Computed values

Q: What does r²SCAN + SOC give for RbTlPdBr4 (space group Pmmm)?
A: The valence-band spin-splitting energy is 0.00 meV, the linear-in-k valence-band spin-splitting parameter is 0.00 eV Å, the SOC-induced conduction-band spin splitting is 0.00 meV and the spin-splitting parameter α of the conduction band is 0.00 eV Å.

Q: What does r²SCAN + SOC give for LiTaSe3 (space group C2)?
A: The valence-band spin-splitting energy is 84 meV, the linear-in-k valence-band spin-splitting parameter is 0.63 eV Å, the SOC-induced conduction-band spin splitting is 5 meV and the spin-splitting parameter α of the conduction band is 0.06 eV Å.

Q: What does r²SCAN + SOC give for Zn₂MgTeO₆ (space group #15)?
A: The valence-band spin-splitting energy is 0.00 meV, the linear-in-k valence-band spin-splitting parameter is 0.00 eV Å, the SOC-induced conduction-band spin splitting is 0.00 meV and the spin-splitting parameter α of the conduction band is 0.00 eV Å.

Task: estimate the r²SCAN + SOC result for HfHSBr (space group #160).
Answer: valence-band spin-splitting energy 62 meV and SOC-induced conduction-band spin splitting 130 meV

Q: What does r²SCAN + SOC give for AgIrS2 (space group P21/m)?
A: The valence-band spin-splitting energy is 0.00 meV, the linear-in-k valence-band spin-splitting parameter is 0.00 eV Å, the SOC-induced conduction-band spin splitting is 0.00 meV and the spin-splitting parameter α of the conduction band is 0.00 eV Å.

Q: What does r²SCAN + SOC give for potassium hafnium sulfide (K₄HfS₄) (space group #2)?
A: The valence-band spin-splitting energy is 0.00 meV, the linear-in-k valence-band spin-splitting parameter is 0.00 eV Å, the SOC-induced conduction-band spin splitting is 0.00 meV and the spin-splitting parameter α of the conduction band is 0.00 eV Å.

Q: What does r²SCAN + SOC give for potassium palladium hydride (K₂PdH₆) (space group #225)?
A: The valence-band spin-splitting energy is 0.00 meV, the linear-in-k valence-band spin-splitting parameter is 0.00 eV Å, the SOC-induced conduction-band spin splitting is 0.00 meV and the spin-splitting parameter α of the conduction band is 0.00 eV Å.

Q: What does r²SCAN + SOC give for strontium zinc fluoride (SrZnF₄) (space group #140)?
A: The valence-band spin-splitting energy is 0.00 meV, the linear-in-k valence-band spin-splitting parameter is 0.00 eV Å, the SOC-induced conduction-band spin splitting is 0.00 meV and the spin-splitting parameter α of the conduction band is 0.00 eV Å.

Task: estimate the r²SCAN + SOC result for Rb₈HBr₃Cl₄ (space group #166).
Answer: valence-band spin-splitting energy 0.00 meV, linear-in-k valence-band spin-splitting parameter 0.00 eV Å, SOC-induced conduction-band spin splitting 0.00 meV and spin-splitting parameter α of the conduction band 0.00 eV Å

Task: estimate the r²SCAN + SOC result for cesium yttrium tungsten oxide (CsYW₂O₈) (space group #164).
Answer: valence-band spin-splitting energy 0.00 meV, linear-in-k valence-band spin-splitting parameter 0.00 eV Å, SOC-induced conduction-band spin splitting 0.00 meV and spin-splitting parameter α of the conduction band 0.00 eV Å

Task: estimate the r²SCAN + SOC result for AlI₃O₉ (space group #173).
Answer: valence-band spin-splitting energy 12 meV, SOC-induced conduction-band spin splitting 11 meV and spin-splitting parameter α of the conduction band 0.22 eV Å

Task: estimate the r²SCAN + SOC result for Zn₂Sr₂AsP₂ (space group #12).
Answer: valence-band spin-splitting energy 0.00 meV, linear-in-k valence-band spin-splitting parameter 0.00 eV Å, SOC-induced conduction-band spin splitting 0.00 meV and spin-splitting parameter α of the conduction band 0.00 eV Å